At the r2SCAN on HSE06 geometries level, Ni_Si in diamond cubic Si in Fd-3m (defect charge -2, total spin 1, approximate point group C3v) shows a net spin on all the Ni atoms of 0.85 electrons and a net spin on all the Si atoms of 1.15 electrons.